Calculated properties

| Crystal | System | Functional | Remark | Energy of the transition state less that on the clean surface, both relative to the gas [eV] |
|---|---|---|---|---|
| the reaction Ru(acac)2(CO)2* → Ru(acac)2(CO)* + CO* on Al-terminated RuAl(100) precovered with 2.5 CH3 per nm² | 1.61 nm² cell, acac: acetylacetonate | optB88-vdW//rev-vdW-DF2 | the same calculation in rev-vdW-DF2 missed its lab check on clean surfaces' barriers; the clean surface was searched harder than the layer; it binds differently on the clean surface | -1.55 |
| reaction IrCp(CO)2* + H* → Ir(CO)2* + CpH* on Ir(211) precovered with 5.5 H per nm² | A = 1.82 nm² | RPBE//rev-vdW-DF2 | the clean surface's value is doubtful; the barrier may be too low, as DFT didn't follow the whole path; only an estimate, as no saddle converged; the clean surface's cell may differ in width | 2.17 |
| reaction Rh(acac)(CO)2* → Rh(CO)2* + acac* on Rh(211) precovered with 1.7 acac per nm² | 1.78 nm² cell, acac: acetylacetonate | optB88-vdW//rev-vdW-DF2 | the same calculation in rev-vdW-DF2 missed its lab check on clean surfaces' barriers; it binds differently on the clean surface | 1.08 |
| bond-breaking step N₂H₄* → NH₂NH* + hydrogen adatom on molybdenum (321) with a preadsorbed CO density of 9.0 nm⁻² | A = 1.11 nm² | rev-vdW-DF2 | this method missed its lab check on clean surfaces' barriers; the layer has a lower arrangement that the search missed; counts from the reactant's rearranged layer; the search may have missed a lower arrangement of the layer | 0.12 |